- gaseous Rh(PF3)⁻, singlet, anion of: (trifluorophosphine)rhodium: ωB97X-D3(BJ) Rh-P distance 1.986 Å